First-principles data

With r2SCAN meta-GGA, we obtain for CaPt$_2$Ga$_2$ [I4/mmm, #139] a λ$_{dip}$ (reflectance) of 580 nm and a minimum reflectance of the dip of 58 %.
Calculations on La$_2$RhSi [Amm2, #38] with r2SCAN meta-GGA (remark: metallic, and in good metals electrons carry most of the heat) yield a Pugh's ratio B/G of 4.74, a speed of longitudinal sound waves of 3.52 km s⁻¹, a transverse sound velocity of 1.43 km s⁻¹, a Debye-averaged speed of sound of 1.62 km s⁻¹, a Debye temperature θ$_D$ of 164 K and a minimum lattice contribution to the thermal conductivity of 0.41 W/m-K.
With r²SCAN+rVV10, we obtain for TlAg₂RhCl₈ [P2/m] a [101] hole mass of 0.94 m0, a b-axis hole mass m$_h$,b of 0.95 m0 and an effective hole mass 3° away from the [10$\bar{1}$] direction of 21 m0.
With r²SCAN+rVV10, we obtain for RbSrMgI$_5$ [C2/c, #15] an energy above the convex hull of 64 meV atom⁻¹, a cohesive energy per atom of 3.05 eV atom⁻¹, a mass density of 3.72 g/cm^3 and a DFT+SOC formation energy of -1.553 eV atom⁻¹.